First-principles data

Ti4MnInGaAl (#47) / r2SCAN meta-GGA / largest atomic moment: 3.65 μB / magnetisation: 0.04 T / size of the spin polarisation at Fermi level: 43 % / lead of parallel spins over the best other order: 23 meV per magnetic atom
Lu2Zn2O5 (#12) / r2SCAN meta-GGA / net moment: 0.00 μB per atom
Y4InN5 (#12) / r2SCAN meta-GGA / energy of formation: -1.54 eV per atom
SnMo3SiN5 (#147) / r2SCAN+rVV10 / density: 7.14 g/cm³ / energy above competing phases: 78 meV/atom / cohesive energy: 5.72 eV/atom / states at Fermi level: 0.23 per eV per atom
CrB5 (#187) / r2SCAN meta-GGA / volume: 7.6 Å³ per atom
Ni3InP5 (#31) / r2SCAN+rVV10 / energy of formation: -0.38 eV per atom
Sr2CaPbO (#123) / r2SCAN meta-GGA / shear modulus: 41 GPa / Young's modulus: 97 GPa
Rb3AsTeSeS2 (#14), (100) slab / r2SCAN meta-GGA / surface energy: 0.18 J/m²
CoSc2VN4 (P-1) / the learned potential PET-OMATPES, at its own relaxed structure and not DFT's / volume in a learned potential, at its own relaxed structure: 10.35 Å³ per atom / formation energy in a learned potential, at its own relaxed structures: -1.275 eV per atom / energy above rivals in a learned potential, at its own relaxed structures: 137 meV per atom
BaLaNbO5 (#14) / r2SCAN+rVV10 / density: 6.59 g/cm³ / energy above competing phases: 37 meV/atom / cohesive energy: 6.83 eV/atom
Al2WO6 (P-31m) / r2SCANh / calculated band gap: 3.66 eV
ZnBe2Si3N6 (#21) / r2SCAN meta-GGA / calculated least direct gap: 4.02 eV
Sc2O2(SeO3) (#14), nonmagnetic calculation / r2SCAN+rVV10 / calculated band gap: 4.26 eV
Cs2NaAlBi2 (#72) / HSE06 hybrid DFT / calculated least direct gap: 1.14 eV / calculated band gap with spin-orbit coupling: 0.50 eV
Mg3MnScN4 (#11) / r2SCAN meta-GGA / largest atomic moment: 2.62 μB / magnetisation: 0.00 T / size of the spin polarisation at Fermi level: 0.00 % / lead of parallel spins over the best other order: -155 meV per magnetic atom
CoWO3(CO3) (R3) / r2SCAN+U+rVV10 (remark: the magnetic order is undecided) / largest atomic moment: 2.60 μB / magnetisation: 0.00 T / lead of parallel spins over the best other order: 0.0 meV per magnetic atom